DFT results

Within r2SCAN, Pt$_{12}$Si$_5$(100) (space group P4/n) is found to have a ΔE_H* (r2SCAN) of -0.43 eV, a ΔE_O* (r2SCAN) of 0.52 eV and an E$_{ads}$(H) − E$_{ads}$(O) (r2SCAN) of -0.95 eV. Within r2SCAN, the (10-12) surface of 1T-LiTiS2 (space group P-3m1) is found to have a ΔE_H* (r2SCAN) of 0.81 eV. Ni$_9$O$_{10}$(10$\bar{3}$) (space group P$\bar{1}$) was studied in r2SCAN, where its ΔE_H* (r2SCAN) equals -0.80 eV, its ΔE_S* (r2SCAN) equals 0.81 eV and its E$_{ads}$(H) − E$_{ads}$(S) (r2SCAN) equals -1.61 eV. Within r2SCAN, RbAg$_4$In$_8$(110) (space group I4/mmm) is found to have a ΔE_H* (r2SCAN) of -0.027 eV, a ΔE_CO* (r2SCAN) of -0.37 eV and a r2SCAN adsorption energy of H relative to that of CO of 0.34 eV. Within r2SCAN, Mo$_{15}$Se$_{19}$(10$\bar{1}$4) (space group R$\bar{3}$c) is found to have a ΔE_H* (r2SCAN) of 0.15 eV, a ΔE_S* (r2SCAN) of -0.03 eV and an E$_{ads}$(H) − E$_{ads}$(S) (r2SCAN) of 0.18 eV. The (111) surface of NbSi (space group Cmcm) was studied in r2SCAN, where its ΔE_H* (r2SCAN) equals 0.00 eV, its ΔE_N* (r2SCAN) equals -0.78 eV and its E$_{ads}$(H) − E$_{ads}$(N) (r2SCAN) equals 0.786 eV. Within r2SCAN, Hf$_2$TiN(103) (space group Immm) is found to have a ΔE_H* (r2SCAN) of -0.94 eV, a ΔE_S* (r2SCAN) of -4.02 eV and an E$_{ads}$(H) − E$_{ads}$(S) (r2SCAN) of 3.08 eV. MAX-phase Zr$_2$GaC(10$\bar{1}$0) was studied in r2SCAN, where its ΔE_H* (r2SCAN) equals -0.89 eV, its ΔE_N* (r2SCAN) equals -1.82 eV and its E$_{ads}$(H) − E$_{ads}$(N) (r2SCAN) equals 0.93 eV. HfFeSi(101) (space group Pnma) (slab: large) was studied in r2SCAN, where its ΔE_H* (r2SCAN) equals -1.299 eV. The (110) surface of Mg2Rh5GeB2 (space group P4/mbm) was studied in r2SCAN, where its ΔE_H* (r2SCAN) equals -0.63 eV, its ΔE_S* (r2SCAN) equals -1.604 eV and its E$_{ads}$(H) − E$_{ads}$(S) (r2SCAN) equals 0.97 eV. Ni$_3$Ga$_7$(111) (space group Im$\bar{3}$m) (slab: large) was studied in r2SCAN, where its ΔE_H* (r2SCAN) equals -0.21 eV. Pd$_4$CuGa(310) (space group C2/m) was studied in r2SCAN, where its ΔE_H* (r2SCAN) equals -0.54 eV, its ΔE_CO* (r2SCAN) equals -1.76 eV and its r2SCAN adsorption energy of H relative to that of CO equals 1.22 eV. Within r2SCAN, RaMg$_2$Pt(010) (space group Cmcm) is found to have a ΔE_H* (r2SCAN) of -0.43 eV, a ΔE_CO* (r2SCAN) of -1.237 eV and a r2SCAN adsorption energy of H relative to that of CO of 0.81 eV. Nd$_3$Ir(010) (space group Pnma) was studied in r2SCAN, where its ΔE_H* (r2SCAN) equals -1.02 eV, its ΔE_CO* (r2SCAN) equals -2.365 eV and its r2SCAN adsorption energy of H relative to that of CO equals 1.34 eV. Within r2SCAN, CaTiSe$_2$(10$\bar{1}$4) (space group R$\bar{3}$m) (slab: large) is found to have a ΔE_H* (r2SCAN) of 0.21 eV, a ΔE_N* (r2SCAN) of 0.70 eV and an E$_{ads}$(H) − E$_{ads}$(N) (r2SCAN) of -0.495 eV. cubic perovskite BaNbO$_3$(100) was studied in r2SCAN, where its ΔE_H* (r2SCAN) equals -0.41 eV.